DFT results

PBEsol+D3(BJ) predicts that C$_{6}$H$_{9}$N$_{3}$S$_{2}$ [P2$_{1}$, No. 4] (remark: doubtful) has a direction-averaged hole mass m$_{h}$ (harmonic mean) of 3.613 m0.
r²SCAN+D3(BJ) gives Si6H22N2O6P2 [P21/c] (remark: doubtful) a direction-averaged hole mass m$_{h}$ (harmonic mean) of 3.686 m0.
SG4 predicts that RbKCu4Cl4I2 [Pm] (remark: doubtful) has a direction-averaged hole mass m$_{h}$ (harmonic mean) of 2.721 m0.
PBEsol gives MoCs$_{4}$S$_{4}$ [P$\bar{4}$3m, No. 215] (remark: doubtful: the gap is so narrow that the bands may be inverted) a direction-averaged hole mass m$_{h}$ (harmonic mean) of 1.670 m0.